First-principles data

Formula  Space group  System  Method  Remark  Formation energy [eV]
monoclinic SnPb₂S₂Se  Pm, #6  neutral V_Se defect (next to 4 Pb and 2 Sn), vs. pure elements, 24 atoms/cell  DFT (r2SCAN)  -  2.2
orthorhombic Sn₄CuPd  Fmmm, #69  neutral V_Pd defect, vs. pure elements, 24 atoms/cell  PET-MAD-S 1.6 (machine-learned potential)  -  1.5
orthorhombic RuW₃Ta₄  Pmmm, #47  neutral V_Ta defect (next to 8 W), vs. pure elements, 32 atoms/cell  SevenNet-l3i5 (machine-learned potential)  -  3.4
orthorhombic Ni₅Pt₂Co₂Fe₃  Pmm2, #25  neutral V_Ni defect (site 2 of 5), vs. pure elements, 48 atoms/cell  MACE-MPA-0 (machine-learned potential)  -  1.7
hexagonal Ga₂Pd₄YCa  P6̄m2, #187  neutral Y_Ga defect, vs. pure elements, 32 atoms/cell  DFT (r2SCAN)  -  0.7
Pd12Sn3Bi  P4/mmm  neutral Bi-on-Sn antisite (site 1 of 2), 32-atom cell, from the pure elements  DFT-PBEsol  -  1.3
rhombohedral BiMoF₆  R3̄, #148  neutral V_Bi defect, vs. pure elements, 32 atoms/cell  DFT-PBEsol  -  0.7
triclinic Ga₄In₃As₂Sb₅  P1, #1  neutral V_As defect (next to 3 Ga and 1 In), vs. pure elements, 28 atoms/cell  DFT-PBEsol  -  2.2
K2PdNiH6  P-3m1  neutral Ni interstitial, 30-atom cell, from the pure elements  r2SCAN+rVV10  -  1.3
Ti4MnSe8  I-4m2  neutral Se vacancy (3-fold site), 26-atom cell, from the pure elements  hybrid DFT (HSE06)  doubtful: it includes the strain energy of another functional's geometry  1.8
orthorhombic SnCo₂Nb  Pmma, #51  neutral V_Co defect (site 1 of 2), vs. pure elements, 32 atoms/cell  DFT (r2SCAN)  doubtful  0.2
cubic Cu₄PdSb  F4̄3m, #216  neutral V_Sb defect, vs. pure elements, 24 atoms/cell  r2SCAN+SOC  -  1.9
tetragonal Ag₃LiI₄  I4̄2m, #121  neutral V_Ag defect (site 1 of 2), vs. pure elements, 32 atoms/cell  optB88-vdW  doubtful: it includes the strain energy of another functional's geometry  0.7
tetragonal InAu₃Zr₄  P4/mmm, #123  neutral Zr_In defect, vs. pure elements, 32 atoms/cell  PET-MAD-S 1.6 (machine-learned potential)  -  1.1
tetragonal ZnIr₄La₂Ge₃  P4̄m2, #115  neutral V_La defect, vs. pure elements, 30 atoms/cell  vdW-DF-C09  doubtful: it includes the strain energy of another functional's geometry  5.2
hexagonal ZnHf₅Sb₃  P6₃/mcm, #193  neutral Znᵢ defect, vs. pure elements, 36 atoms/cell  PET-MAD-S 1.6 (machine-learned potential)  -  4.0